Calculated properties

HSE06 gives a Ge dangling bond (backed by two Si and one Ge) with added F near the interface of SiO2 on relaxed Si0.25Ge0.75(001) (z = 0.9 Å into Si₀.₂₅Ge₀.₇₅, with z = 0 at interface 1) (remark: one site in one model; the site was built around H, so may be tight; a lower structure may be missing; not checked against measurements) a binding energy (positive if bound) relative to a free F atom (charge 0 before and after) of 4.85 eV, a binding energy (positive if bound) relative to a free F atom (Fermi level at the VBM of Si0.25Ge0.75) of 4.85 eV, a binding energy (positive if bound) relative to a free F atom (Fermi level at mid-gap of Si0.25Ge0.75) of 4.66 eV and a binding energy (positive if bound) relative to a free F atom (Fermi level at the CBM of Si0.25Ge0.75) of 4.24 eV.
HISS predicts that defect complex of an oxygen vacancy and an added fluorine atom near the a-Al₂O₃/a-InGaZn₄O₇ heterointerface (within non-crystalline Al₂O₃, 0.1 Å from interface no. 1) (remark: one site in one model; a nearby site is lower; a lower state of another sort isn't counted; a lower structure may be missing; not checked against measurements) has a binding energy (positive if bound) relative to a free F atom (Fermi level at the VBM of amorphous InGaZn4O7) of 3.04 eV and a binding energy (positive if bound) relative to a free F atom (Fermi level at mid-gap of amorphous InGaZn4O7) of 4.74 eV.
HSE06 gives a Ga dangling bond (backed by two As and one O) with added F near the interface of Al2O3 on cation-terminated In0.5Ga0.5As(001) (0.4 Å into the In₀.₅Ga₀.₅As from interface 1, its upper cation-terminated (001) face against Al₂O₃) (remark: one site in one model; the site was built around H, so may be tight; a lower structure may be missing; not checked against measurements) a binding energy (positive if bound) relative to a free F atom (charge 0 before and after) of 5.24 eV, a binding energy (positive if bound) relative to a free F atom (Fermi level at the VBM of In0.5Ga0.5As) of 4.39 eV, a binding energy (positive if bound) relative to a free F atom (Fermi level at mid-gap of In0.5Ga0.5As) of 4.65 eV and a binding energy (positive if bound) relative to a free F atom (Fermi level at the CBM of In0.5Ga0.5As) of 4.91 eV.
HSE06 gives Ga-site Al with added F close to the a-Al₂O₃/a-InGaZnO₄ interface (within non-crystalline InGaZnO₄, 2.2 Å from interface no. 1) (remark: one site in one model; an unsure charge correction; not checked against measurements) a binding energy (positive if bound) relative to a free F atom (Fermi level at the CBM of amorphous InGaZnO4) of 3.79 eV.
r2SCAN gives an O vacancy with added F near the interface of Al2O3 on GaN(0001) (0.8 Å into amorphous Al₂O₃ from interface 1 (Ga face, (0001), of GaN)) (remark: one site in one model; not checked against measurements) a binding energy (positive if bound) relative to a free F atom (charge +1 before and after) of 6.76 eV and a binding energy (positive if bound) relative to a free F atom (Fermi level at the CBM of GaN) of 5.69 eV.
HSE06 gives Sn_Ga with an additional F near the a-SiO₂/a-InGaZnO₄ interface, model 2 (within non-crystalline InGaZnO₄, 3.9 Å from interface no. 1) (remark: one site in one model; not checked against measurements) a binding energy (positive if bound) relative to a free F atom (Fermi level at the VBM of amorphous InGaZnO4) of 0.64 eV, a binding energy (positive if bound) relative to a free F atom (Fermi level at mid-gap of amorphous InGaZnO4) of 1.95 eV and a binding energy (positive if bound) relative to a free F atom (Fermi level at the CBM of amorphous InGaZnO4) of 3.26 eV.
HSE06 predicts that a trivalent germanium center (three Ge-Ge back bonds) plus added fluorine near the (001) Ge/SiO₂ boundary (0.7 Å deep in Ge, measured from interface 1) (remark: one site in one model; the site was built around H, so may be tight; a lower structure may be missing; not checked against measurements) has a binding energy (positive if bound) relative to a free F atom (charge 0 before and after) of 4.53 eV, a binding energy (positive if bound) relative to a free F atom (Fermi level at the VBM of Ge) of 4.49 eV, a binding energy (positive if bound) relative to a free F atom (Fermi level at mid-gap of Ge) of 4.15 eV and a binding energy (positive if bound) relative to a free F atom (Fermi level at the CBM of Ge) of 3.82 eV.
HISS predicts that a Si dangling bond (backed by three O) with added F near the interface of nitrided SiO2 on Si(001) (5.9 Å into the amorphous SiO2 from interface 1) (remark: one site in one model; the site was built around H, so may be tight; a lower structure may be missing; not checked against measurements) has a binding energy (positive if bound) relative to a free F atom (charge 0 before and after) of 6.82 eV, a binding energy (positive if bound) relative to a free F atom (Fermi level at the VBM of Si) of 6.44 eV, a binding energy (positive if bound) relative to a free F atom (Fermi level at mid-gap of Si) of 6.82 eV and a binding energy (positive if bound) relative to a free F atom (Fermi level at the CBM of Si) of 6.82 eV.
HSE06 gives a Si dangling bond (backed by two Si and one O) with added F near the interface of HfO2/nitrided SiO2 on Si(001) (d = 0.4 Å into Si, interface 1: upper Si(001)/SiO₂) (remark: one site in one model; the site was built around H, so may be tight; a lower structure may be missing; not checked against measurements) a binding energy (positive if bound) relative to a free F atom (charge 0 before and after) of 6.11 eV, a binding energy (positive if bound) relative to a free F atom (Fermi level at the VBM of Si) of 5.82 eV, a binding energy (positive if bound) relative to a free F atom (Fermi level at mid-gap of Si) of 6.11 eV and a binding energy (positive if bound) relative to a free F atom (Fermi level at the CBM of Si) of 6.09 eV.
HISS predicts that O-site C with added F close to the a-HfO₂/a-In₂O₃ interface (within non-crystalline In₂O₃, 6.4 Å from interface no. 1) (remark: one site in one model; includes a wider rearrangement of the stack; an unsure charge correction; not checked against measurements) has a binding energy (positive if bound) relative to a free F atom (Fermi level at the VBM of amorphous In2O3) of -1.32 eV, a binding energy (positive if bound) relative to a free F atom (Fermi level at mid-gap of amorphous In2O3) of 0.16 eV and a binding energy (positive if bound) relative to a free F atom (Fermi level at the CBM of amorphous In2O3) of 1.64 eV.
r2SCAN predicts that the fluorine–oxygen-vacancy complex in the vicinity of the Si(001)–HfO₂ interface (0.3 Å into the amorphous HfO2 from interface 1, the upper (001) face of Si against HfO2) (remark: one site in one model; not checked against measurements) has a binding energy (positive if bound) relative to a free F atom (charge +1 before and after) of 6.35 eV.